{"formula": "rhombohedral molybdenum disulfide", "xc": "r²SCAN+D4", "net magnetization [μB per atom]": 0.00}
{"formula": "GaAsO4 (gallium arsenate)", "sg": "#20", "xc": "r²SCAN+rVV10", "net magnetization [μB per atom]": 0.00}
{"formula": "zinc beryllium oxide (Zn3BeO4)", "sg": "#31", "xc": "HSE", "net magnetization [μB per atom]": 0.00}
{"formula": "Pd5Ag2Bi", "sg": "I4/mmm", "xc": "r²SCAN", "net magnetization [μB per atom]": 0.00}